DFT results

gaseous ZrI2⁺, doublet, cation of: zirconium diiodide by ωB97X-D3(BJ) → central atom–ligand distance d(Zr–I) 2.569 Å, θ(I–Zr–I) 110 degrees